Compound, Space group, System, Functional, WF [eV]
CoCu3, P4/mmm, "(110) surface, 3.5 Å film", LDA, 5.03